DFT results

## hexagonal CaSc2B6 in P6/mmm
DFT (r2SCAN) results
volume: 10.7 Å³ per atom

## rhombohedral NaBiSn2Te4 in R-3m
r2SCAN+rVV10 results
remark: without LO-TO splitting
highest zone-center phonon: 156 cm⁻¹

## hexagonal LaIr3B2 in P6/mmm
DFT (r2SCAN) results
density: 14.69 g/cm³
energy above competing phases: 41 meV/atom
cohesive energy: 6.99 eV/atom
states at Fermi level: 0.32 per eV per atom

## cubic perovskite cesium calcium fluoride in Pm-3m
r2SCAN, harmonic results
lowest optical phonon at Γ (negative if imaginary) by r2SCAN: 95 cm⁻¹
highest phonon at Γ without the LO shift by r2SCAN: 370 cm⁻¹
lowest phonon among the waves that double the cell (negative if imaginary) by r2SCAN: 60 cm⁻¹
most imaginary phonon (negative, or 0 if there is none) by r2SCAN: 0 cm⁻¹
top of the phonon spectrum by r2SCAN: 454 cm⁻¹
mean phonon frequency by r2SCAN: 191 cm⁻¹

## Ra2TiO4 in I4/mmm
a calculation of effective masses (r2SCAN on HSE06's structure, without spin-orbit coupling) results
mean hole mass in r2SCAN: 1.24 mₑ
density-of-states mass of the electrons: 2.12 mₑ
electron mass in the lightest direction: 0.52 mₑ
electrons' distance to the next band at their edge: 1.09 eV
density-of-states mass of the holes: 3.14 mₑ
hole mass in the lightest direction: 0.94 mₑ

## tetragonal Zr8Rh9Sb9 in I-4m2
DFT (r2SCAN) results
remark: the magnetic order is undecided
largest atomic moment: 0.20 μB
magnetisation: 0.00 T
size of the spin polarisation at Fermi level: 0.0 %
lead of parallel spins over the best other order: -1 meV per magnetic atom

## O3-NaRhO2 in R-3m, temperature: 300, grain: 20
DFT (r2SCAN) results
lattice thermal conductivity in its best direction at 300 K by the Boltzmann equation in r2SCAN: 56.87 W/(m K)
lattice thermal conductivity in its worst direction at 300 K by the Boltzmann equation in r2SCAN: 9.65 W/(m K)
ratio of the best direction's lattice thermal conductivity to the worst's at 300 K by the Boltzmann equation in r2SCAN: 5.89
mean lattice thermal conductivity with one isotope of each element at 300 K by the Boltzmann equation in r2SCAN: 41.17 W/(m K)
mean width of the phonons, as a share of their frequency, at 300 K by the Boltzmann equation in r2SCAN: 1.0 %
share of the lattice thermal conductivity that is tunnelling between modes at 300 K by the Boltzmann equation in r2SCAN: 0.0 %

## cubic BaCl2 in Fm-3m
PET-MAD, harmonic (on a structure that the potential relaxed and DFT didn't) results
lowest optical phonon at Γ (negative if imaginary) by a learned potential: 129 cm⁻¹
highest phonon at Γ without the LO shift by a learned potential: 160 cm⁻¹
lowest phonon among the waves that double the cell (negative if imaginary) by a learned potential: 50 cm⁻¹
most imaginary phonon (negative, or 0 if there is none) by a learned potential: 0 cm⁻¹
top of the phonon spectrum by a learned potential: 210 cm⁻¹
mean phonon frequency by a learned potential: 121 cm⁻¹

## orthorhombic ordered Hf0.4Zr0.6Si in Cmcm
PBEsol, Reuss's bound at 300 K results
Reuss bulk modulus at 300 K by PBEsol: 150.6 GPa

## cubic ordered Sr0.25Ca0.75Bi in Pm-3m
DFT (r2SCAN) results
density: 6.02 g/cm³
energy above competing phases: 288 meV/atom
cohesive energy: 2.82 eV/atom
states at Fermi level: 1.52 per eV per atom

## rhombohedral H3SI in R3m
r2SCAN+D4 results
magnetic moment: 0.00 μB per atom

## monoclinic NbSbO4 in Cc
DFT (r2SCAN) results
electronic permittivity: 5.60
lowest optical vibration: 72 cm⁻¹
highest vibration at Γ, with the longitudinal shift: 905 cm⁻¹
largest principal refractive index: 2.40
largest principal Born charge of Nb: 8.46 e

## tetragonal FrLaO2 in P4/nmm
hybrid DFT (HSE06) results
remark: without LO-TO splitting
highest zone-center phonon: 584 cm⁻¹

## monoclinic PbY2Br4Cl4 in C2/m
rev-vdW-DF2 results
density: 3.93 g/cm³
energy above competing phases: 54 meV/atom

## orthorhombic SbCl3 (antimony trichloride) in Pnma
hybrid DFT (HSE06) results
calculated band gap: 4.56 eV

## trigonal Li2HfAs2 in P-3m1
HSE06 with spin-orbit coupling results
narrowing of HSE06's band gap by spin-orbit coupling: 0.00 eV

## orthorhombic K2Au2S3 in Cmcm
r2SCAN+rVV10 results
density: 5.14 g/cm³
cohesive energy: 3.39 eV/atom

## orthorhombic Zr5Os in Cmcm
r2SCAN+rVV10 results
magnetic moment: 0.00 μB per atom

## monoclinic RbMoO3F in P2
hybrid DFT (HSE06) results
calculated least direct gap: 4.89 eV

## rhombohedral Pd4Ga3Si in R3
r2SCAN+rVV10 results
magnetic moment: 0.00 μB per atom

## MnP-type vanadium arsenide, spin-unpolarized
r2SCAN+rVV10 results
formation energy: -0.60 eV per atom

## orthorhombic TlSeCN in Pbcm
hybrid DFT (HSE06) results
calculated band gap: 2.45 eV

## tetragonal Ag2Se (silver selenide) in P4/nmm
hybrid DFT (HSE06) results
calculated least direct gap: 2.62 eV
density: 6.16 g/cm³
energy above competing phases: -51 meV/atom
observed: Ag2Se (P212121): density 8 g/cm³; Ag2Se (orthorhombic, P212121): band gap 0.15 eV

## BeInGaSe4 in I-4
the Wannier-Mott model (on r2SCAN's masses and permittivity) results
radius of the exciton by the Wannier-Mott model: 25.6 Å
binding energy of the exciton by the Wannier-Mott model: 0.043 eV